Computed values

## Cd3Al2GaSb3Te3 (space group Cm)
DFT-HSE06 results
energy relative to the composition-weighted average of CdAlSbTe and CdGaSbTe in their R3m forms: 0.686 meV atom⁻¹
harmonic mean of the directional hole effective masses: 0.172 m₀

## Cd3AlGa2Sb3Te3 (space group No. 8)
DFT (LDA) results
remark: doubtful: it includes the strain energy of another functional's geometry
energy relative to the composition-weighted average of CdAlSbTe and CdGaSbTe in their R3m forms: 1.556 meV atom⁻¹